DFT results

Within r2SCAN+rVV10, a (01-18)-oriented surface of SnPbTe2 (R3m) (terminated by Te over Pb, from the bulk band edges) is found to have an electron affinity χ of 4.16 eV. A (11-1)-oriented surface of VSrO3 (P21/m) (terminated by O over 2 O, from the bulk band edges) was studied in r2SCAN+U, where its electron affinity χ equals 3.08 eV.